| crystal | case | functional | remark | result |
|---|---|---|---|---|
| F-terminated Si(100)-(2×1) (one F per dimer atom) | surface Si atom (bonded to F and 2 Si, and to C of the adsorbate; 1.4 Å below the adsorbate-free surface's top heavy atom) beside reacted CO2 (inserted into a surface Si-Si bond), adsorbed at an areal density of 0.85/nm² | r²SCAN ΔSCF on r²SCAN+rVV10 geometries | other products may be lower | core-level Si 2p3/2 binding energy (from the vacuum level of the adsorbate-free surface, calibrated to one measured line) 106.99 eV; core-level Si 2p3/2 binding-energy shift (relative to the substrate's own line) 1.44 eV; initial-state part of the Si 2p3/2 shift (relative to the substrate's own line) 0.77 eV; final-state (screening) part of the Si 2p3/2 shift (relative to the substrate's own line) 0.67 eV |
| bare TiSi2 (001) substrate (C54 phase) | Si atom (bonded to 2 F, and to 2 Si of the surface) of intact adsorbed SiF2, adsorbed at an areal density of 0.64/nm² | PBEsol ΔSCF on r²SCAN+rVV10 geometries | its lab check passed, but had no case like this; the thin slab distorts; the surface is metastable, as it has a lower form; a bond of the surface opens | core-level Si 2p3/2 binding energy (from the Fermi level, calibrated to one measured line) 100.76 eV; core-level Si 2p3/2 binding-energy shift (relative to the substrate's own line) 1.61 eV |
| CoSi2(111) (bare, Si-Co-Si termination) | surface Si atom (bonded to 3 Co and Si, and to Si of the adsorbate; level with the adsorbate-free surface's top heavy atom) beside reacted SiI4 (split into I2Si (on Co and Si) and 2 × I (on Co and Si)), adsorbed at an areal density of 0.91/nm² | r²SCAN ΔSCF on r²SCAN+rVV10 geometries | its lab check passed, but had no case like this; other products may be lower | core-level Si 2p3/2 binding energy (from the Fermi level, calibrated to one measured line) 99.10 eV; core-level Si 2p3/2 binding-energy shift (relative to the substrate's own line) -0.29 eV; initial-state part of the Si 2p3/2 shift (relative to the substrate's own line) -0.15 eV; final-state (screening) part of the Si 2p3/2 shift (relative to the substrate's own line) -0.14 eV |
| adsorbate-free β-Si3N4(0001) | surface Si atom (bonded to 3 N, and to N of the adsorbate; 0.2 Å below the adsorbate-free surface's top heavy atom; one of 3 alike) beside intact adsorbed Zr(NEtMe)4, adsorbed at an areal density of 0.67/nm² | HSE06 ΔSCF on r²SCAN+rVV10 geometries | its lab check passed, but had no case like this; the surface is metastable, as it has a lower form; partly dissociated, with a bond stretched by over 18% | core-level Si 2p3/2 binding energy (from the vacuum level of the adsorbate-free surface, calibrated to one measured line) 107.11 eV; core-level Si 2p3/2 binding-energy shift (relative to the substrate's own line) 0.29 eV |
| bare Pnma-NiSi(010) (shortest cell edge along b) | Si atom (in C3H10NSi; bonded to N and 3 C) of reacted SiMe3(NHSiMe3) (split into C3H9Si (on Si) and C3H10NSi (on Si)), adsorbed at an areal density of 0.44/nm² | PBEsol ΔSCF on r²SCAN+rVV10 geometries | its lab check passed, but had no case like this; the thin slab distorts; the surface is metastable, as it has a lower form; other products may be lower | core-level Si 2p3/2 binding energy (from the Fermi level, calibrated to one measured line) 100.39 eV; core-level Si 2p3/2 binding-energy shift (relative to the substrate's own line) 0.62 eV |
| TMS-silylated amorphous SiO2 with 2.1 O-SiMe3 and 2.1 OH per nm² | surface Si atom (bonded to O and 2 C, and to O of the adsorbate; 1.7 Å below the adsorbate-free surface's top heavy atom) beside reacted butanal (turned into C5H11O (with CH3 from the slab, on Si)), adsorbed at an areal density of 0.69/nm² | r²SCAN ΔSCF on r²SCAN+rVV10 geometries | its lab check passed, but had no case like this; one small patch, and a learned potential made the glass; the surface is metastable, as it has a lower form; other products may be lower | core-level Si 2p3/2 binding energy (from the vacuum level of the adsorbate-free surface, calibrated to one measured line) 106.19 eV; core-level Si 2p3/2 binding-energy shift (relative to the substrate's own line) -2.19 eV; initial-state part of the Si 2p3/2 shift (relative to the substrate's own line) -1.93 eV; final-state (screening) part of the Si 2p3/2 shift (relative to the substrate's own line) -0.26 eV |